DFT-PBEsol run on Ca3NiIn3Ge2 (P-62m) (remark: without LO-TO splitting) finished: highest optical phonon frequency at Γ = 208 cm-1
PET-OMAD-S (machine-learned potential) run on Zr3IrRh2Zn3 (P-62m) (remark: without LO-TO splitting) finished: highest optical phonon frequency at Γ = 231 cm-1
EAM (force field) run on Pt2NiCu3 (C2/m) (remark: without LO-TO splitting) finished: highest optical phonon frequency at Γ = 275 cm-1
PET-OMAD-S (machine-learned potential) run on HfTiC2 (Pmmn) (remark: without LO-TO splitting) finished: highest optical phonon frequency at Γ = 684 cm-1
PET-MAD-S 1.6 (machine-learned potential) run on BaPd2Au4 (I4/mmm) (remark: without LO-TO splitting) finished: highest optical phonon frequency at Γ = 184 cm-1
DFT-PBEsol run on InGeI3 (Cmcm) (remark: without LO-TO splitting) finished: highest optical phonon frequency at Γ = 140 cm-1
DFT-PBEsol run on FeCo2Pt5Ni2 (P2/m) (remark: without LO-TO splitting) finished: highest optical phonon frequency at Γ = 257 cm-1
DFT-PBEsol run on SrNi2P2 (I4/mmm) (remark: without LO-TO splitting) finished: highest optical phonon frequency at Γ = 336 cm-1
DFT-PBEsol run on V3Mn2Al2 (R-3m) (remark: without LO-TO splitting) finished: highest optical phonon frequency at Γ = 389 cm-1
PET-OMat-S (machine-learned potential) run on TaNb2Mn3 (P4/mmm) (remark: without LO-TO splitting) finished: highest optical phonon frequency at Γ = 299 cm-1
DFT-PBEsol run on SnGeSi4 (I-4m2) (remark: without LO-TO splitting) finished: highest optical phonon frequency at Γ = 461 cm-1
PET-OMat-S (machine-learned potential) run on NiCu2Zn3 (P-3m1) (remark: without LO-TO splitting) finished: highest optical phonon frequency at Γ = 212 cm-1
DFT-PBEsol run on Cu3SbTe4 (Pmn21) (remark: without LO-TO splitting) finished: highest optical phonon frequency at Γ = 195 cm-1
DFT-PBEsol run on BaAgInP2 (C2/m) (remark: without LO-TO splitting) finished: highest optical phonon frequency at Γ = 323 cm-1
DFT-PBEsol run on V3Cr3Ge2 (R32) (remark: without LO-TO splitting) finished: highest optical phonon frequency at Γ = 322 cm-1
DFT-PBEsol run on RuCuAl3 (I4mm) (remark: without LO-TO splitting) finished: highest optical phonon frequency at Γ = 431 cm-1